Simulation summary

Task: estimate the HSE06 hybrid DFT result for a Sc_Ba center in K2NiF4-type SnBa2O4 (on 1 of 10 sublattice sites) (remark: doubtful: a missing or small moment may come from starting with too little spin, or none).
Answer: calculated electronic gap between occupied and empty levels 0.000 eV

Q: What does r2SCAN meta-GGA give for a Ga_Hg center in orthorhombic HgAg2SiS4 [Pmn21] (on 1 of 4 sublattice sites)?
A: The average bond length at the dopant site (4 nearest neighbors) is 2.295 Å and the per-atom volume change ΔV/V0 is -1.777 %.

Q: What does HSE06 hybrid DFT give for a Vac_La (q = 0) center (next to 3 Pd and 4 Pt) in orthorhombic Pd3PtLa4 [Pmm2] (supercell size: 32 atoms)?
A: The D(E) averaged from about 0.4 eV below to about 0.4 eV above EF is 0.610 states/eV per atom.

Task: estimate the PBEsol+DMFT result for a Pd_Zn center in stannite-type ZnCu2GeS4 (on 1 of 5 sublattice sites).
Answer: largest paramagnetic-state d-shell local moment at long times 0.065 μB and maximum equal-time d-shell moment 0.534 μB

Task: estimate the HSE06 hybrid DFT result for tetragonal Pd2Nb3 [I4/mmm] (remark: doubtful: it includes the strain energy of another functional's geometry).
Answer: ΔEf -0.31 eV per atom

Task: estimate the r2SCAN+D3(BJ) result for triclinic Bi2Sb4Se9 [P-1].
Answer: calculated band-gap energy 0.30 eV

Q: What does HSE06 hybrid DFT give for the (010) surface of Pb3Sn2SeTe4 [Imm2] (12.6 Å film)?
A: The calculated Eg^dir is 1.136 eV.

Task: estimate the PET-MAD-S 1.6 (machine-learned potential) result for Zr6Se3S [Amm2].
Answer: ΔEf -1.27 eV per atom

Task: estimate the DFT (PBEsol) result for monoclinic ordered SrMgSi0.5Sn0.5 [P21/m].
Answer: volume 27.3 Å³ per atom

Q: What does r2SCAN meta-GGA give for monoclinic ordered Al1.5Ga0.5Se3 [Cm]?
A: The volume is 27.9 Å³ per atom.

Task: estimate the DFT (PBEsol) result for a (010) film of Ca2PtP (about 9 Å thick (on the ordered crystal's own axes)).
Answer: a 4.280 Å, unit-cell parameter b 9.769 Å, mean nearest-neighbor separation 2.628 Å and height difference Δz between the highest and lowest atoms 6.370 Å

Task: estimate the DFT-LDA result for a H_i (q = 0) center in monoclinic PdF5 [C2/c] (supercell size: 36 atoms).
Answer: D(E) averaged from about 0.4 eV below to about 0.4 eV above EF 0.818 states/eV per atom